Calculated properties

* Ga2ZnSiN4 (space group Pmm2, no. 25): TASK calculated lowest direct bandgap 2.204 eV
* TlSiS3 (space group P-31m, no. 162), +1% isotropic strain within the (0001) plane: vdW-DF3-opt1 average volume per atom 22.7 A^3/atom
* Sn2Cd2S3Se (space group R3m, no. 160): r2SCAN meta-GGA enthalpy of formation -0.56 eV atom⁻¹
* CuPt2Co (space group P4/mmm, no. 123): DFT (PBEsol) polycrystalline longitudinal elastic wave velocity vl 4.801 km s⁻¹, polycrystalline transverse sound velocity 2.499 km s⁻¹, ΘD (elastic) 353.0 K